Computed values

Q: What does r²SCAN give for an Hf atom in an interstitial position near the boundary between monoclinic HfO2(001) and amorphous SiO2 (site in a-SiO2 at 1.1 Å from interface no. 2, coordinated by 5 O in the +4 state and by 6 O in the -2 state) (remark: one site in one model; includes a wider rearrangement of the stack; the defect moves or rebonds away from this site; the same calculation in HSE06 missed its lab check)?
A: The Et − EV (+2/0, m-HfO2) is 3.33 eV.